* ZrSnTi2Se8, two-dimensional crystal: DFT-PBE work function 5.52 eV
* NbWTe4 [P-6m2, #187], neutral W-on-Te antisite (next to 3 W), supercell of 24 atoms: rev-vdW-DF2 mean outward shift of the defect site's first shell of neighbours -0.279 Å, largest shift of a host atom 0.285 Å
* Ag2NiSn (1 0 0) [P4/nmm, #129], 8.3 Å slab: DFT (LDA) work function 4.70 eV
* Au3AgIn [P3m1], (11-20) surface, 4.6 Å film: DFT-PBEsol (remark: doubtful) density of states within about 0.2 eV of the Fermi level 0.283 states/eV per atom
* 6H-silicon carbide, N-for-C substitution (site 3 of 3), substitution level 1/24: DFT-HSE06 (remark: doubtful) net spin moment of the cell 0.500 μB, largest spin moment on one atom 0.007 μB
* 3R-tantalum(IV) sulfide [R3m, #160], two-dimensional crystal, 1 monolayer: PBE+D3(BJ) cleavage energy 0.54 J/m²
* aluminum nitride (11-20), 9.4 Å slab: revPBE electron affinity 2.62 eV; vs experiment: AlN (P63mc): electron affinity 1.9 eV
* Pt2NiCd (0 1 0) [C2/m, #12], 5.5 Å slab: DFT (LDA) density of states within about 0.2 eV of the Fermi level 1.647 states/eV per atom
* In3PSb2 [I-4m2]: DFT-PBE volume 32.9 Å³ per atom
* Mg4AlSb (11-20) [R-3m, #166], 7.0 Å slab: DFT (LDA) calculated band gap 0.00 eV
* ordered In0.5Ga0.25Al0.25P (0 1 0) [Cm, #8], 10.0 Å slab: r2SCAN+D4 surface energy 0.93 J/m²
* ordered In0.375Ga0.625P0.75As0.125Sb0.125 [Cm, #8]: DFT-PBE formation energy -0.27 eV per atom
* magnesium telluride (1 1 0) [F-43m, #216], 9.2 Å slab: DFT-r2SCAN surface energy 0.38 J/m²
* MnS [Cmc21]: DFT-HSE06 calculated widest gap near the Fermi level 3.709 eV, calculated gap between filled and empty levels 3.709 eV, largest spin moment on one atom 4.209 μB; vs experiment: MnS (α, Fm-3m): ordered moment 5 μB (for Mn, 4.2 K)
* face-centered cubic ruthenium metal, neutral vacancy, supercell of 27 atoms: RPBE density of states within about 0.4 eV of the Fermi level 1.097 states/eV per atom
* WSSe [P-3m1, #164], two-dimensional crystal, 3-layer: DFT-HSE06 (remark: doubtful) electron affinity 4.13 eV
* TaWS4 [Cm], sheet, 2 layers: PBE+D3(BJ) mean distance to the nearest neighbour 2.424 Å, height between the outermost atoms 9.100 Å, mean spacing of the layers 5.943 Å
* PtSiSe2TeS [Cm, #8], two-dimensional crystal, 1 monolayer: rev-vdW-DF2 calculated smallest direct gap 1.076 eV
* zinc silicon nitride (11-20) [R3m, #160], 6.1 Å slab: DFT (LDA) electron affinity 4.26 eV
* Ge7Si [R3m], neutral H interstitial, 32-atom cell: DFT-PBE largest shift of a host atom 0.464 Å
* aluminium selenide (0 1 0) [Cc, #9], 10.0 Å slab: DFT-r2SCAN mean distance to the nearest neighbour 2.363 Å, distance between the film's outermost nuclei 8.554 Å, shortest distance between two atoms 2.314 Å
* ZrMoP2 (11-20) [P-6m2, #187], 6.6 Å slab: DFT-PBEsol density of states within about 0.2 eV of the Fermi level 0.722 states/eV per atom
* polar orthorhombic zirconium oxide (1 0 0), 10.6 Å slab: DFT-PBEsol electron affinity 3.42 eV; vs experiment: ZrO2 (phase not stated): electron affinity 2.4 eV
* Sc5InN6 [C2/m, #12]: WC hole mass (harmonic mean over directions) 0.396 m_e
* NaV2O4 [P2/m, #10], Li-for-Na substitution, substitution level 1/4: DFT-PBE lattice constant a 5.000 Å, lattice constant b 2.909 Å, lattice constant c 5.893 Å, mean distance from the doped site to its 6 nearest neighbours 2.389 Å, change in volume per atom -1.428 %
* ordered Sn0.5Si0.5O2 (1 1 0) [C2221, #20], 5.1 Å slab: DFT-PBEsol ionization energy 8.26 eV
* HfNbC2 [R-3m], Mo substituting for Nb, 1 in 7: revTPSS density of states within about 0.4 eV of the Fermi level 0.315 states/eV per atom
* B2 PdAl (1 1 0), 12.9 Å slab: SevenNet-0 (machine-learned potential) surface energy 0.98 J/m²
* Na8Tl2Cl3F5Br2 [Pm]: DFT-PBEsol formation energy -1.97 eV per atom
* Na2Sn5Bi [I4/mmm]: MACE-MPA-0 (machine-learned potential) shear modulus (Hill average) 12.80 GPa, Young's modulus (Hill average) 34.59 GPa, highest zone-centre vibration of the computed cell 152.8 cm⁻¹, Poisson's ratio (Hill average) 0.351, longitudinal speed of sound in a polycrystal 2.936 km/s, transverse speed of sound in a polycrystal 1.406 km/s
* Nb5VN6 [P-6, #174]: BLYP formation energy -1.27 eV per atom
* W4Al4Bi3Sb [Imm2]: PET-OMat-S (machine-learned potential) volume 18.6 Å³ per atom